Calculated properties

SevenNet-0 (machine-learned potential) run on Pb₂BiTaO₆ [P4/mmm, No. 123] (remark: without LO-TO splitting) finished: highest optical phonon frequency at Γ = 762 1/cm
DFT-PBE run on Ag₂CuClBr₂ [P3m1, No. 156] finished: V/N = 22.1 Å3/atom
DFT-PBEsol run on Ba₂SrTi₃O₉ [Cmmm, No. 65], -2% equibiaxial strain in (001) finished: lattice parameter a = 5.474 Å, cell length b = 16.40 Å, lattice parameter c = 4.002 Å, density ρ = 6.006 g cm⁻³, avg. NN distance rNN = 2.101 Å, d_min(Ba–first shell) = 2.735 Å
MACE-MPA-0 (machine-learned potential) run on Al₃SbAs₂ [P3m1, No. 156], -4.5% equibiaxial strain in (0001) (remark: without LO-TO splitting) finished: highest optical phonon frequency at Γ = 371 1/cm
DFT-PBEsol run on Na₂SrV₄O₁₂ [P4/nbm, No. 125], uniaxially strained by +1.5% along [110] finished: calculated direct band gap = 2.997 eV
PET-OMat-S (machine-learned potential) run on PtNi3GeSi3 [Pm] finished: V/N = 13.4 Å3/atom
rSCAN run on GaAl₃B₂As₆ [Cm, No. 8] finished: calculated direct band gap = 0.580 eV
DFT-PBE run on SiO₂ [P6₂22, No. 180], +3% equibiaxial strain in (101̄0) finished: lattice parameter c = 5.756 Å, density ρ = 2.305 g cm⁻³, avg. NN distance rNN = 1.634 Å, d_min(O–first shell) = 1.631 Å, d_max from O to its first coordination shell = 1.644 Å, relative change in the (101̄0) interplanar spacing = -3.051 % [experimental value: unstrained SiO2 (β-quartz, P6222): a = 4.999, c = 5.459 Å, density = 2.53 g/cm³ (high-temperature form)]